Relaxed structures from a DFT study of these cases:
- the reaction Sc(CH3COO)* + F* + CH3COOH(g) → Sc(CH3COO)2* + HF(g) at a top Sc atom (originally bonded to 5 F) on ScF3(100) at its fivefold site
- the reaction Sc(CH3COO)2* + F* → Sc vacancy + ScF(CH3COO)2(g) at a top Sc atom (originally bonded to 5 F) on ScF3(100) at its fivefold site
- the reaction Sc* + 3 F* → Sc vacancy + ScF3(g) at a top Sc atom (originally bonded to 5 F) on ScF3(100) at its fivefold site
- the reaction Sc* + 3 F* + 2 CH3COOH(g) → Sc vacancy + ScF(CH3COO)2(g) + 2 HF(g) at a top Sc atom (originally bonded to 5 F) on ScF3(100) at its fivefold site
- the etch reaction ScF3(s) + 2 CH3COOH(g) → ScF(CH3COO)2(g) + 2 HF(g) of bulk ScF3 (Pm-3m)
- a top Sc atom (originally bonded to 5 F) carrying 1 CH3COO (the surface has 1 F fewer) on ScF3(100) at its fivefold site
- a top Sc atom (originally bonded to 5 F) carrying 2 CH3COO (the surface has 2 F fewer) on ScF3(100) at its fivefold site

They can include metastable forms and reference structures, such as a clean host or a free molecule. Learned potentials proposed many of the starting structures, and made any amorphous part.

A slab (4 C, 88 F, 6 H, 4 O and 30 Sc atoms), relaxed in r2SCAN+rVV10 with the first 35 atoms held:
132
Lattice="12.7155 0 0 0 12.7155 0 0 0 32.5" pbc="T T F"
F 8.837 1.39 6.002
F 1.21 3.934 6.002
F 6.298 6.477 6
F 11.379 9.02 6.001
F 3.749 11.561 6.002
Sc 8.912 1.263 7.825
Sc 1.282 3.806 7.824
Sc 6.368 6.349 7.822
Sc 11.455 8.892 7.823
Sc 3.825 11.435 7.824
F 10.866 0.598 7.906
F 0.639 1.844 7.917
F 3.237 3.141 7.907
F 5.725 4.387 7.915
F 8.323 5.684 7.906
F 10.812 6.931 7.918
F 0.694 8.227 7.903
F 3.183 9.474 7.919
F 5.78 10.771 7.904
F 8.268 12.017 7.918
F 4.487 0.663 8.087
F 6.963 1.904 8.101
F 9.573 3.205 8.089
F 12.049 4.447 8.099
F 1.943 5.748 8.091
F 4.419 6.989 8.096
F 7.029 8.292 8.088
F 9.506 9.533 8.1
F 12.117 10.835 8.087
F 1.877 12.076 8.102
Sc 0.005 0.001 8.293
Sc 5.091 2.544 8.293
Sc 10.177 5.087 8.293
Sc 2.548 7.63 8.292
Sc 7.634 10.173 8.293
F 8.982 1.267 10.017
F 1.335 3.721 9.975
F 6.456 6.32 9.982
F 11.525 8.881 9.959
F 3.907 11.362 9.984
F 12.65 0.096 10.213
F 4.989 2.526 10.202
F 10.042 5.101 10.205
F 2.479 7.744 10.208
F 7.536 10.21 10.214
Sc 1.282 3.823 11.927
F 5.67 4.452 11.889
F 10.758 7.026 11.933
Sc 11.453 8.906 11.909
Sc 3.829 11.46 11.936
Sc 8.909 1.271 12.004
F 12.097 4.499 11.969
Sc 6.364 6.353 11.955
F 4.476 7.089 12.03
F 1.934 12.149 11.988
F 8.211 12.093 11.972
F 4.525 0.63 12.118
F 7.015 1.985 12.109
F 1.966 5.721 12.06
F 7.084 8.251 12.103
F 9.558 9.599 12.079
F 12.136 10.798 12.11
F 10.817 0.603 12.197
F 0.601 1.938 12.187
F 3.152 3.138 12.154
F 9.6 3.184 12.234
Sc 10.189 5.11 12.234
F 0.62 8.229 12.157
F 3.125 9.583 12.169
F 5.699 10.748 12.238
Sc 0.015 0.01 12.274
Sc 5.094 2.573 12.262
F 8.269 5.695 12.25
Sc 2.555 7.649 12.269
Sc 7.635 10.192 12.274
F 6.132 5.984 13.946
F 8.825 1.071 14.031
F 1.203 3.903 14.018
F 11.38 8.798 13.988
F 3.717 11.554 14.018
F 5.003 2.706 14.221
F 10.552 5.459 14.155
F 2.54 7.622 14.229
F 7.786 10.52 14.245
F 0.149 12.624 14.24
F 6.635 8.318 14.81
F 9.569 3.349 15.42
F 8.324 5.948 15.835
Sc 6.365 6.545 15.828
F 7.012 2.02 15.934
Sc 1.269 3.861 15.933
Sc 11.394 8.889 15.898
Sc 3.81 11.534 15.926
F 10.865 0.83 15.997
Sc 8.949 1.476 15.99
F 9.429 9.289 16.033
Sc 10.16 5.132 16.123
F 0.57 8.364 16.133
Sc 7.412 9.7 16.088
F 4.462 0.674 16.213
F 0.715 1.97 16.235
F 1.829 5.74 16.234
F 4.462 7.057 16.198
F 3.17 9.66 16.194
F 5.656 10.756 16.18
F 11.892 10.783 16.225
Sc 12.688 0.03 16.349
Sc 5.147 2.69 16.341
F 3.148 3.308 16.289
F 12.098 4.438 16.346
F 5.834 4.644 16.336
Sc 2.532 7.696 16.359
F 1.95 12.099 16.358
F 10.889 7.033 16.489
O 8.432 12.308 16.767
F 7.001 7.99 17.152
O 9.017 2.339 17.881
O 7.899 10.531 17.946
C 8.456 11.66 17.868
O 9.57 4.492 17.962
F 12.465 0.018 18.184
F 5.329 2.558 18.178
F 2.451 7.723 18.195
C 9.006 3.463 18.45
H 10.19 12.453 18.807
C 9.156 12.209 19.064
H 8.676 0.428 19.356
H 7.226 3.371 19.564
C 8.282 3.586 19.75
H 9.126 11.494 19.88
H 8.399 4.576 20.18
H 8.648 2.826 20.442

A slab (4 C, 88 F, 6 H, 4 O and 30 Sc atoms), relaxed in r2SCAN+rVV10 with the first 35 atoms held:
132
Lattice="12.7155 0 0 0 12.7155 0 0 0 32.5" pbc="T T F"
F 8.837 1.39 6.002
F 1.21 3.934 6.002
F 6.298 6.477 6
F 11.379 9.02 6.001
F 3.749 11.561 6.002
Sc 8.912 1.263 7.825
Sc 1.282 3.806 7.824
Sc 6.368 6.349 7.822
Sc 11.455 8.892 7.823
Sc 3.825 11.435 7.824
F 10.866 0.598 7.906
F 0.639 1.844 7.917
F 3.237 3.141 7.907
F 5.725 4.387 7.915
F 8.323 5.684 7.906
F 10.812 6.931 7.918
F 0.694 8.227 7.903
F 3.183 9.474 7.919
F 5.78 10.771 7.904
F 8.268 12.017 7.918
F 4.487 0.663 8.087
F 6.963 1.904 8.101
F 9.573 3.205 8.089
F 12.049 4.447 8.099
F 1.943 5.748 8.091
F 4.419 6.989 8.096
F 7.029 8.292 8.088
F 9.506 9.533 8.1
F 12.117 10.835 8.087
F 1.877 12.076 8.102
Sc 0.005 0.001 8.293
Sc 5.091 2.544 8.293
Sc 10.177 5.087 8.293
Sc 2.548 7.63 8.292
Sc 7.634 10.173 8.293
F 8.981 1.268 10.018
F 1.333 3.721 9.974
F 6.454 6.319 9.982
F 11.523 8.882 9.959
F 3.907 11.36 9.984
F 12.652 0.095 10.214
F 4.996 2.528 10.202
F 10.05 5.098 10.205
F 2.485 7.745 10.208
F 7.539 10.211 10.215
Sc 1.284 3.822 11.926
F 5.672 4.452 11.892
F 10.763 7.024 11.932
Sc 11.454 8.905 11.909
Sc 3.831 11.46 11.936
Sc 8.911 1.27 12.005
F 12.099 4.496 11.979
Sc 6.366 6.352 11.956
F 4.477 7.086 12.038
F 1.934 12.146 11.99
F 8.214 12.092 11.974
F 4.526 0.629 12.115
F 7.017 1.982 12.117
F 3.155 3.137 12.148
F 1.966 5.721 12.057
F 7.082 8.252 12.1
F 9.559 9.596 12.084
F 12.135 10.798 12.111
F 10.819 0.604 12.194
F 0.604 1.937 12.188
F 9.601 3.184 12.235
Sc 10.19 5.109 12.234
F 8.272 5.696 12.243
F 0.622 8.23 12.153
F 3.128 9.582 12.174
F 5.7 10.748 12.238
Sc 0.016 0.009 12.274
Sc 5.096 2.572 12.262
Sc 2.556 7.648 12.269
Sc 7.637 10.192 12.276
F 6.146 5.981 13.948
F 8.833 1.069 14.034
F 1.217 3.902 14.018
F 11.386 8.794 13.989
F 3.722 11.558 14.017
F 4.997 2.703 14.221
F 10.544 5.461 14.157
F 2.535 7.618 14.229
F 7.786 10.523 14.248
F 0.144 12.624 14.24
F 6.657 8.311 14.809
F 9.578 3.345 15.421
Sc 6.37 6.542 15.831
F 7.013 2.022 15.929
Sc 1.276 3.858 15.934
F 8.324 5.936 15.861
Sc 11.398 8.886 15.899
Sc 3.813 11.532 15.925
F 10.864 0.827 16.012
Sc 8.949 1.476 15.992
F 9.433 9.289 16.037
Sc 10.166 5.127 16.127
F 0.573 8.359 16.14
Sc 7.417 9.699 16.091
F 4.464 0.671 16.215
F 0.716 1.968 16.231
F 1.837 5.737 16.238
F 4.466 7.059 16.188
F 3.174 9.657 16.187
F 5.659 10.751 16.181
F 11.898 10.78 16.224
Sc 12.691 0.028 16.347
Sc 5.148 2.687 16.342
F 3.151 3.303 16.299
F 12.104 4.436 16.344
F 5.828 4.643 16.334
Sc 2.536 7.694 16.358
F 1.952 12.095 16.352
F 10.891 7.03 16.489
O 8.425 12.309 16.771
F 6.996 7.993 17.156
O 9.015 2.337 17.885
C 8.45 11.664 17.874
O 9.591 4.484 17.969
O 7.903 10.531 17.951
F 12.481 0.011 18.184
F 5.34 2.556 18.178
F 2.469 7.724 18.195
C 9.029 3.456 18.462
H 10.163 12.502 18.818
C 9.138 12.222 19.074
H 8.628 0.42 19.379
H 7.274 3.389 19.618
C 8.34 3.577 19.781
H 9.13 11.497 19.882
H 8.489 4.559 20.219
H 8.703 2.8 20.454

A slab (4 C, 88 F, 6 H, 4 O and 30 Sc atoms), relaxed in r2SCAN+rVV10 with the first 35 atoms held:
132
Lattice="12.7155 0 0 0 12.7155 0 0 0 32.5" pbc="T T F"
F 8.837 1.39 6.002
F 1.21 3.934 6.002
F 6.298 6.477 6
F 11.379 9.02 6.001
F 3.749 11.561 6.002
Sc 8.912 1.263 7.825
Sc 1.282 3.806 7.824
Sc 6.368 6.349 7.822
Sc 11.455 8.892 7.823
Sc 3.825 11.435 7.824
F 10.866 0.598 7.906
F 0.639 1.844 7.917
F 3.237 3.141 7.907
F 5.725 4.387 7.915
F 8.323 5.684 7.906
F 10.812 6.931 7.918
F 0.694 8.227 7.903
F 3.183 9.474 7.919
F 5.78 10.771 7.904
F 8.268 12.017 7.918
F 4.487 0.663 8.087
F 6.963 1.904 8.101
F 9.573 3.205 8.089
F 12.049 4.447 8.099
F 1.943 5.748 8.091
F 4.419 6.989 8.096
F 7.029 8.292 8.088
F 9.506 9.533 8.1
F 12.117 10.835 8.087
F 1.877 12.076 8.102
Sc 0.005 0.001 8.293
Sc 5.091 2.544 8.293
Sc 10.177 5.087 8.293
Sc 2.548 7.63 8.292
Sc 7.634 10.173 8.293
F 8.951 1.188 10.041
F 1.285 3.732 9.977
F 6.407 6.208 9.966
F 11.541 8.822 9.963
F 3.92 11.307 9.975
F 12.629 0.122 10.202
F 5.085 2.695 10.202
F 10.121 5.17 10.21
F 2.47 7.756 10.213
F 7.53 10.317 10.204
Sc 1.276 3.81 11.932
Sc 6.36 6.354 11.914
F 6.935 8.281 11.922
Sc 11.443 8.891 11.912
Sc 3.822 11.441 11.924
F 1.895 12.016 11.885
F 4.411 0.656 11.976
F 3.198 3.25 12.03
F 4.421 6.933 12.005
F 9.514 9.481 11.975
Sc 8.912 1.259 12.056
F 6.959 1.865 12.11
F 9.501 3.209 12.085
F 12.07 4.395 12.104
F 1.843 5.747 12.061
F 10.874 6.974 12.076
F 12.044 10.816 12.076
F 10.858 0.662 12.213
F 0.707 1.889 12.174
Sc 5.083 2.545 12.239
F 8.274 5.777 12.183
F 0.65 8.323 12.215
F 3.236 9.527 12.22
F 8.312 12.036 12.205
Sc 0.021 12.707 12.237
F 5.775 4.444 12.256
Sc 10.173 5.085 12.274
Sc 2.543 7.63 12.274
Sc 7.626 10.158 12.264
F 5.722 10.85 12.262
F 8.9 1.323 14.043
F 1.369 3.817 14.031
F 6.325 6.568 13.979
F 11.308 8.898 13.982
F 3.648 11.648 14.006
F 4.75 2.493 14.186
F 10.261 5.213 14.229
F 2.609 7.536 14.237
F 7.647 9.898 14.208
F 0.353 12.576 14.183
F 10.886 0.658 15.557
F 6.93 1.856 15.594
F 8.114 12.096 15.845
Sc 1.338 3.8 15.949
Sc 6.37 6.391 15.883
Sc 11.409 8.875 15.892
Sc 3.745 11.484 15.916
F 9.707 3.126 15.954
F 5.682 4.509 16.012
Sc 8.905 1.25 16.117
F 0.569 8.228 16.125
F 3.117 9.61 16.119
F 12.113 10.734 16.137
F 5.592 10.787 16.13
Sc 12.641 0.017 16.189
Sc 5.172 2.514 16.195
F 8.201 5.671 16.171
F 0.696 1.925 16.26
F 12.21 4.457 16.278
Sc 10.191 5.027 16.345
F 1.971 5.654 16.265
F 4.517 7.008 16.295
F 10.795 7.034 16.288
F 7.009 8.208 16.335
F 9.593 9.571 16.293
Sc 7.603 10.218 16.322
F 4.412 0.606 16.362
F 3.182 3.164 16.433
Sc 2.542 7.637 16.363
F 1.911 12.093 16.46
O 9.674 0.19 17.829
O 8.134 2.216 17.885
O 11.888 0.019 18.055
O 5.94 2.603 18.053
F 10.057 4.976 18.187
F 2.479 7.739 18.198
F 7.605 10.365 18.161
C 10.682 12.513 18.444
C 7.151 2.696 18.478
H 8.152 4.188 19.59
H 9.618 11.101 19.617
C 10.485 11.752 19.719
C 7.388 3.427 19.764
H 11.379 11.2 19.995
H 6.474 3.863 20.154
H 7.805 2.727 20.49
H 10.262 12.473 20.51

A slab (4 C, 88 F, 6 H, 4 O and 30 Sc atoms), relaxed in r2SCAN+rVV10 with the first 35 atoms held:
132
Lattice="12.7155 0 0 0 12.7155 0 0 0 32.5" pbc="T T F"
F 8.837 1.39 6.002
F 1.21 3.934 6.002
F 6.298 6.477 6
F 11.379 9.02 6.001
F 3.749 11.561 6.002
Sc 8.912 1.263 7.825
Sc 1.282 3.806 7.824
Sc 6.368 6.349 7.822
Sc 11.455 8.892 7.823
Sc 3.825 11.435 7.824
F 10.866 0.598 7.906
F 0.639 1.844 7.917
F 3.237 3.141 7.907
F 5.725 4.387 7.915
F 8.323 5.684 7.906
F 10.812 6.931 7.918
F 0.694 8.227 7.903
F 3.183 9.474 7.919
F 5.78 10.771 7.904
F 8.268 12.017 7.918
F 4.487 0.663 8.087
F 6.963 1.904 8.101
F 9.573 3.205 8.089
F 12.049 4.447 8.099
F 1.943 5.748 8.091
F 4.419 6.989 8.096
F 7.029 8.292 8.088
F 9.506 9.533 8.1
F 12.117 10.835 8.087
F 1.877 12.076 8.102
Sc 0.005 0.001 8.293
Sc 5.091 2.544 8.293
Sc 10.177 5.087 8.293
Sc 2.548 7.63 8.292
Sc 7.634 10.173 8.293
F 8.994 1.258 10.019
F 1.315 3.7 9.961
F 6.456 6.321 9.98
F 11.568 8.838 9.969
F 3.918 11.354 10.022
F 12.605 0.101 10.209
F 5.019 2.645 10.202
F 10.065 5.104 10.211
F 2.455 7.74 10.208
F 7.479 10.199 10.2
Sc 1.284 3.804 11.91
Sc 6.369 6.361 11.931
Sc 11.458 8.894 11.919
F 9.516 9.447 11.912
F 1.877 12.012 11.948
Sc 8.915 1.267 12.003
F 6.984 1.873 12.033
F 12.052 4.373 12.042
F 1.835 5.741 11.978
F 4.441 6.93 12.018
F 10.904 6.962 11.991
Sc 3.823 11.436 12.029
F 8.36 12.04 11.98
F 4.421 0.668 12.097
F 3.202 3.252 12.146
F 5.807 4.448 12.083
F 12.005 10.821 12.108
F 10.846 0.716 12.238
F 0.714 1.887 12.168
Sc 10.185 5.098 12.243
F 8.296 5.797 12.194
F 6.957 8.289 12.184
F 3.261 9.485 12.167
Sc 7.655 10.187 12.215
Sc 5.099 2.55 12.259
F 9.488 3.21 12.254
Sc 2.548 7.618 12.271
F 0.652 8.332 12.263
F 5.777 10.862 12.278
Sc 0.02 12.708 12.27
F 8.705 1.046 14.037
F 1.244 3.902 13.978
F 6.309 6.346 14.029
F 11.226 8.833 14.01
F 3.662 11.484 14.017
F 5.13 2.713 14.203
F 10.306 5.43 14.203
F 2.603 7.391 14.215
F 8.024 10.234 14.185
F 0.122 12.613 14.22
F 9.656 3.213 15.464
F 5.765 10.601 15.697
F 10.737 0.462 15.882
F 4.595 0.58 15.901
Sc 1.283 3.781 15.887
Sc 6.324 6.281 15.938
Sc 11.414 8.827 15.921
Sc 8.956 1.373 15.997
F 0.528 8.109 16.045
F 3.097 9.497 16.013
F 7.087 2.077 16.145
Sc 7.598 10.058 16.14
Sc 3.832 11.402 16.104
F 0.53 1.965 16.173
F 3.104 3.081 16.166
F 12.144 4.515 16.194
Sc 10.174 5.021 16.189
F 8.221 5.645 16.25
Sc 5.087 2.468 16.313
F 5.661 4.493 16.315
F 1.964 5.591 16.284
F 4.535 7.014 16.304
Sc 2.532 7.603 16.344
F 7.079 8.129 16.301
F 12.09 10.649 16.26
F 1.918 12.108 16.299
Sc 12.694 12.667 16.334
F 9.561 9.494 16.35
F 10.734 6.995 16.473
O 8.071 12.218 16.764
O 9.464 2.028 17.892
F 4.318 11.403 17.896
C 7.579 11.87 17.92
O 10.085 4.159 18.034
F 12.391 0.154 18.149
O 7.446 10.633 18.125
F 5.068 2.388 18.159
F 2.381 7.651 18.173
C 10.025 2.978 18.502
H 6.005 0.176 18.78
H 7.505 1.123 18.771
C 7.093 0.131 18.912
H 11.473 1.977 19.637
C 10.657 2.683 19.82
H 7.278 12.466 19.915
H 11.028 3.584 20.299
H 9.94 2.17 20.461

A molecule (4 C, 1 F, 6 H, 4 O and 1 Sc atoms), relaxed in r2SCAN+rVV10:
16
pbc="F F F"
Sc 0.926 -0.388 -0.552
F 2.408 -1.007 -1.434
O -0.883 -1.214 -1.283
C -1.126 -0.113 -1.879
C -2.338 0.034 -2.734
O -0.302 0.852 -1.752
H -2.671 1.069 -2.743
H -3.124 -0.637 -2.4
H -2.063 -0.241 -3.754
O 0.803 -1.062 1.453
C 1.178 0.091 1.847
C 1.391 0.361 3.298
O 1.393 1 0.98
H 0.739 -0.265 3.901
H 2.425 0.104 3.538
H 1.246 1.417 3.513
